r2SCAN meta-GGA predicts that a neutral missing Sn atom (VSn) in Ge$_{5}$Si$_{2}$Sn in #25 (supercell size: 32 atoms, reference: pure elements) has a defect formation energy of 2.95 eV.
PET-OMat-S (machine-learned potential) gives a neutral missing Ni atom (VNi) in W-Rh-Pt-Ni compound WRhPtNi in #119 (supercell size: 32 atoms, reference: pure elements) a defect formation energy of 1.49 eV.
r2SCAN+rVV10 gives S$_{3}$Sn$_{2}$Te$_{5}$W$_{2}$ in #1 a DOS within ~0.4 eV of E$_{F}$ of 0.395 states/eV per atom, a Voigt–Reuss–Hill shear modulus of 11.11 GPa, a Young's modulus E in the Hill approximation of 29.18 GPa, a frequency of the highest optical mode at Γ in the computed cell of 327.9 cm⁻¹, a mixing energy relative to WSnTe$_{4}$ and WSnS$_{4}$ in the Cm structure of -1.128 meV/atom and a VRH Poisson's ratio of 0.313.
PET-MAD-S 1.6 (machine-learned potential) predicts that Fr2NiCl6 in Fm-3m has a bulk elastic modulus of 24 GPa.